Q: What does r2SCAN give for CoCuSn6 (10-10) (R-3, rhombohedral) (3.5 Å thick film)?
A: The E_surf is 0.6 J/m2.

Q: What does optPBE-vdW give for a neutral Hf vacancy in HfPd5Cu2 (C2/m, monoclinic) (32-atom supercell, referenced to the pure elements) (remark: doubtful: it includes the strain energy of another functional's geometry)?
A: The defect formation energy is 4.5 eV.

Q: What does r²SCAN+SOC give for ZrB12 (0 0 1) (Fm-3m, cubic) (11.0 Å thick film)?
A: The DOS within ~0.2 eV of EF is 0.153 states/eV per atom.

Task: estimate the HSE06 result for a Mo dopant on a Mn site in Mn2Ni5Si (Pbam, orthorhombic) (1/8 substitution) (remark: doubtful: it includes the strain energy of another functional's geometry).
Answer: energy of substitution 1.6 eV

Task: estimate the r2SCAN result for a neutral Li interstitial in MgBiO3 (R-3) (70-atom cell, from the pure elements) (remark: doubtful: the run may have ended in a false, metastable or unconverged electronic or spin state).
Answer: defect formation energy -1.9 eV

Q: What does N12 give for the (0001) surface of Y2Pt6P (R-3m) (17.0 Å film) (remark: doubtful: it includes the strain energy of another functional's geometry)?
A: The E_surf is 1.0 J/m2.

Task: estimate the HSE06 result for Li2Ba2ZrS5 (0 1 0) (C2/m, monoclinic) (4.0 Å thick film).
Answer: valence band maximum below the vacuum level 6.0 eV

Q: What does HSE06 give for the (100) surface of Cs2PbCl2At2 (I4/mmm) (11.3 Å film)?
A: The E_surf is 0.1 J/m2.

Q: What does HSE12s give for Ca2MgZnN (P4/mmm, tetragonal)?
A: The computed band gap Eg is 0.0 eV.

Task: estimate the AM05 result for V2Mo2Al3 (0001) (R-3m, rhombohedral) (12.3 Å thick film).
Answer: work function φ 4.1 eV

Task: estimate the optB88-vdW result for Ga4Al3Sb7 (P1, triclinic).
Answer: computed widest DOS gap near the Fermi level EF 0.274 eV and computed electronic gap between occupied and empty levels 0.274 eV

Q: What does HSE06 give for Na2MgIrO4 (P2/m, monoclinic)?
A: The DOS within ~0.4 eV of EF is 0.009 states/eV per atom and the largest local spin magnetic moment μ_spin is 0.575 μ_B.

Task: estimate the rSCAN result for Zr2TiSi2 (P4/mbm) (remark: doubtful: it includes the strain energy of another functional's geometry).
Answer: formation energy per atom -0.9 eV/atom

Task: estimate the mBEEF result for Pd2AgSb (1 1 0) (Fm-3m, cubic) (6.8 Å thick film) (remark: doubtful).
Answer: DOS within ~0.2 eV of EF 0.461 states/eV per atom

Q: What does PBEsol give for Sr2Ta2O7 (C2/m, monoclinic)?
A: The CBM effective mass is 2.03 m₀.

Q: What does r2SCAN give for PuPt2Si2 (1 0 0) (P4/nmm, tetragonal) (8.4 Å thick film) (remark: not the ground state; doubtful: it includes the strain energy of another functional's geometry)?
A: The E_surf is 1.3 J/m2.